DFT results

free pair of neutral krypton and molybdenum atoms, lowest-lying state found, measured from the free-atom dissociation limit by scalar-relativistic r²SCAN (remark: not checked against measurements) → interaction energy (2.2 Å apart) 2.295 eV, interaction energy (2.4 Å apart) 1.140 eV, interaction energy (2.6 Å apart) 0.574 eV, interaction energy (2.8 Å apart) 0.290 eV, interaction energy (3 Å apart) 0.143 eV, interaction energy (3.25 Å apart) 0.052 eV
free pair of neutral potassium and copper atoms, lowest-lying state found, measured from the free-atom dissociation limit by scalar-relativistic ωB97M-V (remark: not checked against measurements) → interaction energy (1.1 Å apart) 46.41 eV, interaction energy (1.2 Å apart) 29.78 eV, interaction energy (1.3 Å apart) 19.01 eV, interaction energy (1.4 Å apart) 12.10 eV, interaction energy (1.5 Å apart) 7.677 eV, interaction energy (1.6 Å apart) 4.834 eV